First-principles data

Compound, System, Method, Remark, Isotropic hyperfine constant a_iso of vanadium-51 [MHz], Vanadium-51 axial hyperfine parameter b (with A∥ = a + 2b) [MHz]
Si-I, "substitutional vanadium atom, charge -1, spin 1, about Td symmetry, nucleus: V with 4 Si at 2.44 to 2.45 Å, part of the defect and with the most spin", HSE06, "transition-metal guests' couplings missed their lab check; the orbital term is left out, and may be large", -29.7, 0.00